DFT results

We ran hybrid DFT (HSE06) on NbLu₂LiO₆ (space group R3) and found that its cell volume per atom is 12.3 Å³/atom. We ran DFT (r2SCAN) on MoLa₃N₅ (space group I4/mcm) and found that its theoretical density is 6.85 g cm⁻³, its energy above the convex hull of competing phases is 9 meV atom⁻¹ and its E_coh is 5.99 eV atom⁻¹. When ScMnNi4 (space group P63mc) is calculated with DFT (r2SCAN), the net magnetization is 0.96 Bohr magnetons per atom. When Mn₂Y₃Li₂Te₈ (space group P3̄m1) is calculated with DFT (PBE), the maximum on-site magnetic moment is 3.97 μB, the saturation magnetization is 0.23 T, the abs((N_↑ − N_↓)/(N_↑ + N_↓)) at EF is 100 % and the energy advantage of parallel spin alignment over the best alternative arrangement is 20.3 meV per magnetic atom. When IrMn₂ (space group Pnma) is calculated with r²SCAN, by a search for non-collinear orders, the net magnetic moment (non-collinear calculation) is 0.00 μB per formula unit. We ran DFT (r2SCAN) on sodium cobalt diphosphate (space group C2/c) and found that its theoretical density is 3.39 g cm⁻³, its energy above the convex hull of competing phases is 20 meV atom⁻¹ and its E_coh is 5.02 eV atom⁻¹. When ZnS2O7 (space group P1) is calculated with hybrid DFT (HSE06), the E_f is -1.35 eV atom⁻¹. We ran r²SCAN+U, with Eu²⁺ and U = 5 eV on EuN₃F (space group Cmcm) and found that its energy position of the first unoccupied 4f state from r²SCAN+U is 12.6 eV and its uppermost filled 4f level position calculated with r2SCAN + Hubbard U is 2.0 eV.